| formula | case | method | remark | result |
|---|---|---|---|---|
| am-InGaZnO4 | H atom (neighbours Ga at 1.76 Å (which has 4 O), In at 1.97 Å (5 O); nearest O at 2.47 and 2.51 Å) at interstitial H (charge -1; as H on metal; nearest metals Ga at 1.8 Å, In at 2.0 Å, Ga at 2.9 Å, In at 2.9 Å and In at 3.0 Å) | HSE06 on r2SCAN geometries | such values missed their lab check, which had only other elements; a learned potential made the glass; usually not the lowest form at this charge | ²H QCC (C_Q) 0.053 MHz; electric field gradient asymmetry parameter 0.22 |
| HfO2:Sc (12.5 cat%) in the monoclinic P21/c phase with compensating V_O on 3.12% of sites | epitaxially strained to the (001) plane of the polar phase at +2% biaxial strain, in its own lowest-energy orientation, single Hf28Sc4O62 SQS | r2SCAN+rVV10 | - | volumetric mass density 9.311 g/cc; effective infrared-active mode frequency 347 cm-1 |
| ZrO2:Sm (6.25 cat%) in the monoclinic P21/c phase with compensating V_O on 1.56% of sites | cell and ions relaxed to zero stress, single Zr30Sm2O63 SQS cell | r2SCAN+rVV10 | not checked against measurements | energy relative to the polar o-phase (Pca2_1) -18.3 meV per formula unit |
| SiH2(GeH3)-GeH3 + CH3C(O)OOH reaction in water (Si-Ge bond oxidation, cluster model of SiGe) | microsolvated by 3 additional waters, 1 mol/L etchant, concerted oxidation | ωB97M-V/SMD//B3LYP-D4 | this method missed its lab check | G(reactant complex) − G(separated reactants) at 25 °C 21.6 kJ mol⁻¹; Gibbs energy of the transition state relative to the separated reactants (Si-O forms, Ge-O forms, Si-Ge breaks, O-O breaks and H transfer, 25 °C) 118.4 kJ/mol; product-complex free energy at 25 °C, referenced to the free reactants -404.8 kJ mol⁻¹ |
| amorphous indium gallium zinc oxide with an atomic ratio of In:Ga:Zn = 1:1:4 | O atom (bonded to 1 In and 3 Zn; 2.84 Å from the defect) at interstitial H (charge -1; as a hydroxyl; nearest metals Ga at 2.5 Å, Zn at 2.6 Å, Zn at 2.6 Å, In at 2.6 Å and Zn at 2.7 Å) | r2SCAN | not checked against measurements; a learned potential made the glass; it may ionize in a larger cell; metals trap two of the electrons, and in HSE06 such forms are almost never as stable as charge +1; without the cell's charged background, about 0.2 eV higher per unit of positive charge; with the core hole its sign may differ | ΔEB(O 1s, initial state) with respect to the pristine-film O average -0.26 eV; defect-induced initial-state shift in the O 1s binding energy of the same atom 0.12 eV |
| an intermediate of the gas-phase ligand exchange Al(CH3CH(CH3)O)(CH3)2 + BH3 → AlH(CH3CH(CH3)O)(CH3) + BH2CH3 | singlet, with both the old and the new bonds | r2SCAN-D4//ωB97X-D3(BJ) | not checked against measurements | 298 K enthalpy referenced to the isolated reactants -139.5 kJ mol⁻¹ |
| reaction Rh(EtCp)(CO)2* + O* → Rh(cyclo[C(CHCH3)CHCHCHCH])(CO)2* + OH* on Rh(111) | - | RPBE//rev-vdW-DF2 | the barrier may be too low, as DFT didn't follow the whole path | energy barrier measured from the isolated adsorbed reactants 1.02 eV |
| amorphous In2O3 | In atom (bonded to 5 O; to 7 O without the defect; 2.38 Å from the defect) at interstitial H (charge -1; as a hydroxyl; nearest metals In at 2.4 Å, In at 2.5 Å, In at 2.6 Å, In at 2.8 Å and In at 3.1 Å) | r2SCAN | not checked against measurements; a learned potential made the glass; the structure isn't a minimum in HSE06; metals trap two of the electrons, and in HSE06 such forms are almost never as stable as charge +1; includes a lasting rearrangement of the glass; without the cell's charged background, about 0.2 eV higher per unit of positive charge; with the core hole its sign may differ | ΔEB(In 1s, initial state) with respect to the pristine-film In average 0.29 eV; defect-induced initial-state shift in the In 1s binding energy of the same atom 0.10 eV |
| amorphous In-Ga oxide (In:Ga = 1:5) | Ga atom (neighbours O at 1.84, 1.90, 1.91 and 2.18 Å; nearest metal Ga at 2.69 Å; 1.83 Å from the defect) with the most spin in its sphere at an O vacancy (charge +1; the missing O was bonded to 3 Ga; nearest metals Ga at 1.2 Å, Ga at 1.8 Å, Ga at 3.3 Å, Ga at 3.6 Å and Ga at 3.6 Å) | LAK on r2SCAN geometries | not checked against measurements; a learned potential made the glass; the isotropic part lacks core polarization; this form is never the stable one in HSE06 | isotropic ⁶⁹Ga hyperfine interaction A_iso 1655 MHz; principal hyperfine parameter Aii(⁶⁹Ga), smallest by absolute value 1605 MHz; intermediate-magnitude principal component of the gallium-69 hyperfine interaction 1608 MHz; ⁶⁹Ga hyperfine principal value (largest in magnitude) 1752 MHz |
| freestanding (011)-oriented HfO2 thin film 4 cation layers thick, cut from the ferroelectric orthorhombic Pca2_1 phase | polar c axis, OH⁻ groups added to the positive face and H⁺ ions to the negative face, 1 of each per 37 Å² surface cell | one-shot HSE06 on r2SCAN+rVV10 orbitals and geometries | not checked against measurements | specific surface energy (mean of both faces, relative to the crystal and free H2O at 0 K) 1.02 J m⁻²; relative energy (references: bulk monoclinic P21/c and free H2O, 0 K) 665.7 meV per cation; relative energy of the parent bulk polymorph, referenced to bulk monoclinic P21/c 71.9 meV per cation; reaction energy ΔE per +/− charge pair deposited on the surfaces of the adsorbate-free slab, with H2O as reactant (negative if downhill) -3.217 eV |
| gaseous SiMe2(NC4H8) | name: dimethyl(pyrrolidino)silicon | ωB97M-V without VV10//ωB97X-D3(BJ) | not checked against measurements | orientationally averaged static electronic polarizability 17.4 Å³ |
| reaction Al(N(CH3)2)2(EtCp)* → Al(N(CH3)2)(EtCp)* + N(CH3)2* on Al/Ir-terminated IrAl(110) | - | rev-vdW-DF2 | this method missed its lab check | activation energy from the adsorbed reactant 1.09 eV; transition-state energy referenced to the vapour-phase reactant -2.51 eV |